Calculated properties

amorphous HfO$_{2}$ with 6.7 F atoms/nm², surface F atom (bonded to Hf; accepting an H bond from N; 1.7 Å below the adsorbate-free surface's top heavy atom) beside intact adsorbed HNMe2, coverage 0.84 per nm² by r2SCAN ΔSCF on r2SCAN+rVV10 geometries (remark: its lab check passed, but had no case like this; one small patch, and a learned potential made the glass; the surface is metastable, as it has a lower form; a bond of the surface opens) → F 1s core-level binding energy (CLBE, from the surface's pre-adsorption vacuum level, aligned to one measured peak) 690.45 eV